DFT results

| crystal | system | theory | remark | Gibbs energy of the third transition state relative to the separated reactants (Si-O forms, Si-C breaks and H transfer, 25 °C) [kJ/mol] |
|---|---|---|---|---|
| reaction of H₃O⁺(aq) with the low-k SiOCH model cluster Si(OSiH₃)₂(OH)-CH₃ that hydrolyzes the Si–C bond | 3 more waters included explicitly, 1 mol dm⁻³ etchant, proceeds dissociatively | ωB97M-V/C-PCM//B3LYP-D4 | this method missed its lab check; no saddle was found, so a constrained structure stands in for it; in ωB97M-V/SMD it lies below a neighboring minimum, so is no barrier from that side; probably too high, as the hydronium must stay beside the bond | 177.5 |